Sr4CoO6 (space group R-3c) was studied in r²SCAN+U, where its ∂Eg/∂p equals 10.9 meV/GPa, its calculated dE_g/d ln V equals -1.10 eV, its calculated change in the smallest direct energy gap per unit volumetric strain equals -1.05 eV, its relative change in magnetic moment per unit volumetric strain, (dM/M)/(dV/V) equals 1.56 and its modulus of hydrostatic compression equals 101 GPa.

trigonal Al1 Cu2 Fe1 O4 (space group P-3m1) was studied in r²SCAN+U, where its ∂Eg/∂p equals -9.7 meV/GPa, its calculated dE_g/d ln V equals 1.58 eV, its calculated change in the smallest direct energy gap per unit volumetric strain equals 1.21 eV, its relative change in magnetic moment per unit volumetric strain, (dM/M)/(dV/V) equals 0.07 and its modulus of hydrostatic compression equals 162 GPa.